A surface Hf atom (bonded to 6 O, and to N of the adsorbate; 1.5 Å below the adsorbate-free surface's top heavy atom) beside the adsorbed product of the step O-H* + O-Zr(NMe2)3* → (O)2Zr(NMe2)2* + HNMe2 (earlier: Zr(NMe2)4 binds at O-H and loses NMe2 as HNMe2) on hydroxylated (1̄11) surface of monoclinic HfO₂ with 2.3 terminal and 2.3 bridging OH groups per nm² (coverage 0.76 per nm²) was studied in PBEsol ΔSCF on r²SCAN+rVV10 geometries (remark: its lab check passed, but had no case like this; the product may have lower forms; less sure for a transition metal in a compound), where its binding energy offset of the hafnium 4f7/2 photoemission peak from the substrate's own peak equals -0.07 eV.